| Compound | System | Functional | Remark | Result |
|---|---|---|---|---|
| single B atom inserted into amorphous Ta₄N₅ | mean of the supercells, without zero-point correction | RPBE on rescaled r²SCAN geometries | not checked against measurements; a most stable site has a host atom moved to another place, and a lower one may have been missed; a learned potential made the glass | ΔE_sol per atom at the most stable site, referenced to α-B (rhombohedral) -0.43 eV |
| single O atom inserted into amorphous Ru₄₆W₂₈N₂₆ | most favorable site in a single supercell, 2.08, 2.09, 2.12 and 2.29 Å from nearby W atoms, zero-point energy not included | PBEsol on rescaled r²SCAN geometries | not checked against measurements; a most stable site has a host atom moved to another place, and a lower one may have been missed; a learned potential made the glass | energy of solution per solute atom at the most favorable site with respect to gas-phase triplet O₂ -2.00 eV |
| single O atom inserted into amorphous Ni₅₀Ta₅₀ | in a single cell, at the most stable site, nearest Ta atoms at 2.13, 2.21, 2.22, 2.25, 2.25, 2.27 Å, bare DFT energy without ZPE | r2SCAN meta-GGA | not checked against measurements; a learned potential made the glass | energy of solution per solute atom at the most favorable site with respect to gas-phase triplet O₂ -3.95 eV |
| single Cl atom inserted into amorphous W₃₆Si₁₄N₅₀ | in one cell, at the most stable site, with nearby atoms Si 2.12, W 2.53, W 3.14 Å away, without zero-point energy | r2SCAN meta-GGA | not checked against measurements; a site's energy may be too low, if the glass itself settled; a cell of the glass isn't fully settled; a most stable site has a host atom moved to another place, and a lower one may have been missed; a learned potential made the glass | solution energy per atom at the energetically most favourable site, relative to Cl₂(g) -1.25 eV |
| single O atom inserted into amorphous Cu₅₀Ta₅₀ | in a single cell, at the most stable site, nearest Ta atoms at 2.12, 2.15, 2.17, 2.24, 2.25, 2.31 Å, bare DFT energy without ZPE | RPBE on rescaled r²SCAN geometries | not checked against measurements; a learned potential made the glass | energy of solution per solute atom at the most favorable site with respect to gas-phase triplet O₂ -3.36 eV |
| single C atom inserted into amorphous Ta₅₀Si₂₀N₃₀ | mean of the supercells, without zero-point correction | PBEsol on rescaled r²SCAN geometries | not checked against measurements; a cell of the glass isn't fully settled; a most stable site has a host atom moved to another place, and a lower one may have been missed; a learned potential made the glass | solution energy at the most stable site per atom, relative to diamond -0.51 eV |
| an extra S atom in amorphous Ti35Si22N43 | mean over cells, without zero-point energy | PBEsol on rescaled r²SCAN geometries | not checked against measurements; a site's energy may be too low, if the glass itself settled; a most stable site has a host atom moved to another place, and a lower one may have been missed; the glass itself settled at a site, which makes this unsure; a learned potential made the glass | energy of solution per solute atom at the most favorable site with respect to gas-phase triplet S₂ -2.41 eV |